Compound & System & Theory & Remark & Result \\
\hline
clean tungsten (110) surface & ordered monolayer of the carboxylic acid C11H5F17O2 (R-COOH → RCOO* + ½ H2, R = 1H,1H,2H,2H-perfluorodecyl), areal density 2.36 nm⁻², 1-molecule supercell & rev-vdW-DF2 & not checked against measurements & energy change per molecule on reaction of the gas with the uncoated surface (negative if energy is released) -2.79 eV; reaction energy per unit area relative to the uncoated surface and gas-phase molecules (negative = favorable) -6.6 eV/nm²; work function Φ of the uncoated substrate 5.05 eV \\
amorphous In-Ga-Zn oxide (In:Ga:Zn = 1:3:6) & Ga atom (bonded to 4 O; 3.98 Å from the defect) at an O vacancy holding one H (charge +1; as H on metal; the missing O was bonded to 1 Ga and 3 Zn; nearest metals Zn at 1.7 Å, Zn at 1.9 Å, Zn at 2.2 Å, Ga at 2.9 Å and Zn at 2.9 Å) & DFT (r2SCAN) & such values missed their lab check; a learned potential made the glass & ⁷¹Ga QCC (C_Q) -18.1 MHz; η (EFG) 0.28 \\